Computed values

When a film, in (11-20) orientation, of Zr3O (thickness ≈ 11 Å, Sn substituted for the outermost Zr) is calculated with r²SCAN, the near-Fermi-level density of states (DOS, window half-width ≈ 0.2 eV) is 0.527 states/eV per atom.